Formula & Symmetry & Case & observed & Theory & Calculated energy band gap [eV] \\
\hline
C & Fd-3m & +3% shear strain between [110] and [001] & unstrained C (diamond, Fd-3m): band gap 5.5 eV (300 K) & HSE & 5.27 \\